Q: What does DFT-HSE06 give for SrSbF5 (space group Pbcm)?
A: The calculated VBM–CBM gap is 6.20 eV.

Q: What does r2SCAN+U give for the (110) surface of α-MnMoO4-type CrVO4 (space group C2/m)?
A: The H2O adsorption energy at a metal or metalloid cation site is -1.02 eV, the CO adsorption energy at a metal or metalloid cation site is -0.65 eV and the ΔΔE_ads(CO − H2O) at a metal/metalloid ion site is 0.37 eV.

Task: estimate the r2SCAN+rVV10 result for VSn2 (space group Fddd) (no spin).
Answer: formation energy per atom -0.07 eV per atom

Q: What does r2SCAN+U give for Li4Ni3Ti3Sb2O16 (space group Cm)?
A: The density is 4.83 g/cm3 and the decomposition energy ΔE_d (compound minus competing phases) is 24 meV atom⁻¹.

Q: What does DFT-HSE06 give for SrMg2N2 (space group P-3m1)?
A: The mean atomic volume is 14.2 Å³ per atom.

Task: estimate the the study of adsorption in HSE06 (starting from r2SCAN's structures) result for a VRuP2(1 1 0) slab (space group Pmc2_1).
Answer: ΔE_H* (HSE06) -0.50 eV, ΔE_N* (HSE06) -0.14 eV and HSE06 adsorption energy difference ΔE_H* − ΔE_N* -0.36 eV

Q: What does DFT-r2SCAN give for D019 V3Sn (space group P63/mmc) (no spin)?
A: The formation energy per atom is -0.06 eV per atom.
In the lab, V3Sn (cubic, Pm-3n) shows a formation enthalpy of -66.9 kJ/mol, or -0.173 eV/atom (298 K).

Task: estimate the DFT-r2SCAN result for MoIr5 (space group Cmmm).
Answer: formation energy per atom -0.22 eV per atom